DFT results

Formula & System & Method & Result \\
\hline
phosphorus atom adsorbed on the Si termination of PtSi(011) & axis convention b < a < c, θ(P) = 1.3 nm⁻², most favourable site & rev-vdW-DF2 & perpendicular height of phosphorus measured from the outermost atoms of the clean surface 1.47 Å; closest phosphorus–silicon contact distance 2.30 Å; closest phosphorus–platinum contact distance 2.65 Å; QTAIM charge of P -0.60 e \\
adsorbed P atom on the Pt(111) surface & 2.1 P atoms per nm², energetically preferred site & rev-vdW-DF2 & perpendicular height of phosphorus measured from the outermost atoms of the clean surface 1.63 Å; closest phosphorus–platinum contact distance 2.27 Å; QTAIM charge of P 0.49 e \\
TS for inward diffusion of P at Si-terminated TaSi$_{2}$(10-12) & between the most favorable on-surface site and the most favorable site in the first 2.15 Å below the surface, 1.0 P atoms/nm² & rev-vdW-DF2 & perpendicular height of phosphorus measured from the outermost atoms of the clean surface -2.04 Å; closest phosphorus–silicon contact distance 2.26 Å; closest phosphorus–tantalum contact distance 2.35 Å; QTAIM charge of P -1.22 e \\